Simulation summary

bare W(100), one impact of a neutral 15 eV He atom, incident along the normal, on a line that passes 1.27 Å from W at the top and 1.01 Å from W 1.5 Å below the top, slab at 0 K, depths below the host's highest atom, negative above it by r²SCAN molecular dynamics (remark: one trajectory, not a mean) => E$_{k}$(projectile) at t = 0.5 fs 14.96 eV, E$_{k}$(projectile) at t = 2.9 fs 14.84 eV, E$_{k}$(projectile) at t = 5.3 fs 14.55 eV, E$_{k}$(projectile) at t = 7.8 fs 13.77 eV, E$_{k}$(projectile) at t = 10.4 fs 10.82 eV, E$_{k}$(projectile) at t = 13.5 fs 9.00 eV